{"compound": "(110)-oriented AgIn2Sn2 surface", "space_group": "I4mm", "system": "11.5 Å film", "method": "PBEsol", "E_vac − EF [eV]": 4.02}
{"compound": "(001)-oriented bct tin surface", "space_group": "I4/mmm", "system": "6.7 Å film", "method": "PBEsol", "surface energy σ [J/m^2]": 0.37, "lab value": "Sn (I41/amd): mean surface energy 0.673 J/m² (at melting point, in vacuum, zero creep)"}
{"compound": "GaPSe3Te", "space_group": "P1", "system": "Si_Ga, 1 in 6", "method": "HSE06", "calculated width of the largest electronic gap close to EF [eV]": 1.483, "calculated E_gap (HOMO-LUMO) [eV]": 0.000}
{"compound": "HfRh2Zn", "space_group": "Fm-3m", "system": "V_Zn[0], 32-atom cell", "method": "r2SCAN+SOC", "density of states N(E) averaged over approximately EF ± 0.4 eV [states/eV per atom]": 0.229}
{"compound": "ordered W0.5Mo0.5S2", "space_group": "Cmm2", "system": "two-dimensional structure, 1 layer", "method": "HSE06+D3(BJ)", "calculated Eg (direct) [eV]": 2.200, "lab value": "bulk W0.5Mo0.5S2 (alloy, P63/mmc): smallest direct gap 1.86 eV (300 K, A exciton transition energy, exciton binding not added)"}
{"compound": "MgZn3Se3Te", "space_group": "P3m1", "method": "r2SCAN", "lattice parameter a [Å]": 4.135, "lattice parameter c [Å]": 13.55}
{"compound": "Hf7C3", "space_group": "R-3m", "system": "V_Hf[0] (site 1 of 4), 30-atom cell", "method": "PBEsol", "density of states N(E) averaged over approximately EF ± 0.4 eV [states/eV per atom]": 0.671}
{"compound": "Hf2TiS6", "system": "two-dimensional structure", "method": "LDA", "CBM depth below vacuum [eV]": 5.73}
{"compound": "HfVSnS6", "space_group": "Cm", "method": "r2SCAN+D3(BJ)", "mean interlayer d-spacing [Å]": 5.806}
{"compound": "D019 WIr3", "system": "Ge_W, 1 in 6", "method": "vdW-DF", "remark": "doubtful: it includes the strain energy of another functional's geometry", "ΔE_sub [eV]": 1.34}
{"compound": "Ag2In3", "space_group": "C2/m", "system": "(100) surface, 4.5 Å film", "method": "HISS", "calculated band-gap energy [eV]": 0.00}
{"compound": "(311)-oriented fluorite-type PtIn2 surface", "system": "5.8 Å film", "method": "r2SCAN", "density of states N(E) averaged over approximately EF ± 0.2 eV [states/eV per atom]": 0.618}
{"compound": "Ta2WMo2S10", "space_group": "Cm", "system": "sheet, 2 layers", "method": "HSE06+D3(BJ)", "E_vac − EF [eV]": 6.08}
{"compound": "Ti5TaIr2", "space_group": "P-4m2", "system": "Ni_Ir, 1 in 8", "method": "PBEsol", "ΔE_sub [eV]": 1.53}
{"compound": "(001)-oriented pyrite-type iron ditelluride surface", "system": "15.4 Å film", "method": "r2SCAN", "CBM depth below vacuum [eV]": 4.54}
{"compound": "Ba4GeP", "space_group": "Fddd", "system": "Ga_Ge, 1 in 4", "method": "SevenNet-l3i5 (machine-learned potential)", "ΔE_sub [eV]": 0.95}
{"compound": "ZrTi3N", "space_group": "Pm-3m", "system": "V_Ti[0], 40-atom cell", "method": "PBEsol", "density of states N(E) averaged over approximately EF ± 0.4 eV [states/eV per atom]": 1.013}
{"compound": "Ba2RhAgN", "space_group": "P4/mmm", "system": "Mn_Ag, 1 in 6", "method": "GAM", "remark": "doubtful: it includes the strain energy of another functional's geometry", "ΔE_sub [eV]": 1.35}
{"compound": "NbNi2", "space_group": "I4/mmm", "system": "V_Nb[0], 27-atom cell, Ni-rich", "method": "mBEEF", "remark": "doubtful: it includes the strain energy of another functional's geometry", "E_form [eV]": 2.92}
{"compound": "SrAgZnSi2", "space_group": "I-4m2", "system": "(100) surface, 4.3 Å film", "method": "r2SCAN", "surface energy σ [J/m^2]": 0.98}
{"compound": "arsenic trioxide", "system": "Ge_As (site 2 of 2) in a sheet, 1 in 8", "method": "HSE06", "remark": "doubtful", "ionization energy [eV]": 6.47}
{"compound": "ordered Hf0.75Ti0.25Ir3", "space_group": "P4/mmm", "method": "PBEsol+DMFT", "maximum long-time d-shell magnetic moment in the paramagnetic phase [μB]": 0.000, "instantaneous d-shell moment (maximum over sites) [μB]": 1.562}
{"compound": "LaIr6Sn4", "space_group": "P-6m2", "system": "neutral Sn vacancy (9-fold site), 33-atom cell", "method": "HSE06", "density of states N(E) averaged over approximately EF ± 0.4 eV [states/eV per atom]": 0.444}
{"compound": "BaH2I2O7", "space_group": "C2/c", "system": "Br_O (site 4 of 4), 1 in 14", "method": "PBEsol", "remark": "doubtful", "total magnetic moment per cell [μB]": 0.500, "maximum spin magnetic moment on a single atom [μB]": 0.068}